According to DFT-r2SCAN, zinc-blende beryllium sulphide (ε<sub>biax</sub> = +2% in the (001) plane) has a hole conductivity effective mass (directional harmonic mean) of 0.489 m_e, a strain energy of 5.974 meV per atom and an average in-plane stress (σ<sub>xx</sub> + σ<sub>yy</sub>)/2 (tensile > 0) of 3.306 GPa.
According to rSCAN, PbAs2O6 in P-31m (on the lattice of PbV2O6) has a hole conductivity effective mass (directional harmonic mean) of 0.628 m_e.
At the rev-vdW-DF2 level, NaSrPbNbO<sub>6</sub> in #216 (remark: doubtful) shows a hole conductivity effective mass (directional harmonic mean) of 1.467 m_e.
According to mBEEF, ordered MgSn<sub>0.75</sub>Ge<sub>0.25</sub>As<sub>2</sub> in #1 (+2% [001] uniaxial strain, lateral dimensions fixed) has a hole conductivity effective mass (directional harmonic mean) of 0.246 m_e.
According to DFT-r2SCAN, alpha-nickel(II) molybdate (ε<sub>biax</sub> = +2.4% in the (100) plane) (remark: doubtful) has a hole conductivity effective mass (directional harmonic mean) of 4.247 m_e.
According to DFT (LDA), SrAlGeH in P3m1 has a hole conductivity effective mass (directional harmonic mean) of 0.456 m_e.
According to WC, lead(II) telluride in #194 has a hole conductivity effective mass (directional harmonic mean) of 0.194 m_e. As measured, PbTe (halite, Fm-3m) has a hole mass of 0.14 m_e (density-of-states).
At the r²SCAN+D3(BJ) level, C<sub>14</sub>H<sub>16</sub>N<sub>2</sub>Se<sub>6</sub> in #2 (external pressure of 4 GPa) (remark: doubtful) shows a hole conductivity effective mass (directional harmonic mean) of 1.943 m_e.
At the DFT-r2SCAN level, ordered LiMg<sub>0.5</sub>Cd<sub>0.5</sub>As in #115 shows a hole conductivity effective mass (directional harmonic mean) of 0.230 m_e, a G<sub>VRH</sub> of 37.22 GPa, a Hill Young's modulus E<sub>H</sub> of 90.05 GPa, a stiffness matrix element C11 of 103.4 GPa and a stiffness matrix element C12 of 23.79 GPa.
According to DFT-PBEsol, PbIn<sub>2</sub>SnO<sub>6</sub> in #148 (external pressure of 6 GPa) (remark: doubtful: two programs disagree under PBEsol) has a hole conductivity effective mass (directional harmonic mean) of 1.403 m_e.
According to N12, ordered K<sub>0.25</sub>Rb<sub>0.75</sub>LiTe in #107 (ε<sub>biax</sub> = -1% in the (001) plane) (remark: doubtful) has a hole conductivity effective mass (directional harmonic mean) of 0.798 m_e.
According to rVV10, CO2-III in Cmce (at 2 GPa) has a hole conductivity effective mass (directional harmonic mean) of 2.375 m_e.
According to DFT-r2SCAN, AgZn2GaS2Se2 in Cm has a hole conductivity effective mass (directional harmonic mean) of 0.471 m_e.
According to DFT-r2SCAN, ordered Ba<sub>0.75</sub>Ca<sub>0.25</sub>Se in #123 has a hole conductivity effective mass (directional harmonic mean) of 0.529 m_e, a G<sub>VRH</sub> of 24.33 GPa, a Hill Young's modulus E<sub>H</sub> of 60.86 GPa, a stiffness matrix element C11 of 70.88 GPa and a stiffness matrix element C12 of 35.77 GPa.
According to mBJ, Na<sub>2</sub>NiO<sub>2</sub> in #71 (ε<sub>biax</sub> = -1% in the (100) plane) (remark: doubtful) has a hole conductivity effective mass (directional harmonic mean) of 4.375 m_e.
According to r²SCAN+D3(BJ), ordered Sb<sub>2</sub>Se<sub>0.25</sub>S<sub>1.25</sub>Te<sub>1.5</sub> in #6 (remark: doubtful: the gap is so narrow that the bands may be inverted) has a hole conductivity effective mass (directional harmonic mean) of 0.255 m_e.